## electron ionization of gaseous InCl(PH$_3$) with neutral loss of InCl to leave PH$_3$⁺ and 2 free electrons
B2GP-PLYP-D3(BJ)//ωB97X-D3(BJ) results
remark: not checked against measurements
thermodynamic threshold (T = 0 K): 9.91 eV

## reaction VO(OH)(g) + e⁻ → VO(g) + OH⁻(g)
B2GP-PLYP-D3(BJ)//ωB97X-D3(BJ) results
remark: not checked against measurements
thermodynamic threshold (T = 0 K): 2.72 eV

## gas-phase ion-pair formation e⁻ + InH(NMe2) → In(NMe2)⁺ + H⁻ + e⁻
CCSD(T)//ωB97X-D3(BJ) results
remark: not checked against measurements
thermodynamic threshold (T = 0 K): 7.26 eV

## gas-phase dissociative ionization e⁻ + SnCl3(OSiMe3) → SnCl2(OSiMe3) + Cl⁺ + 2 e⁻
PBE0-D3(BJ)//ωB97X-D3(BJ) results
remark: not checked against measurements
thermodynamic threshold (T = 0 K): 16.53 eV

## gas-phase dissociative ionization e⁻ + PH2Et → PHEt⁺ (rearranged) + H + 2 e⁻
ωB97M-V//ωB97X-D3(BJ) results
remark: not checked against measurements
thermodynamic threshold (T = 0 K): 11.28 eV

## the gas-phase ion-pair formation e⁻ + TaClBr3 → TaClBr2⁺ + Br⁻ + e⁻
B2GP-PLYP-D3(BJ)//ωB97X-D3(BJ) results
remark: not checked against measurements
thermodynamic threshold (T = 0 K): 7.91 eV

## the gas-phase dissociative ionization e⁻ + RhMe(CO)3 → Rh(CO)3⁺ + CH3 + 2 e⁻
ωB97M-V//ωB97X-D3(BJ) results
remark: not checked against measurements
thermodynamic threshold (T = 0 K): 9.69 eV

## gas-phase dissociative electron attachment e⁻ + SiH2(tBu) → SiH2⁻ + tBu
PBE0-D3(BJ)//ωB97X-D3(BJ) results
remark: not checked against measurements
thermodynamic threshold (T = 0 K): 1.18 eV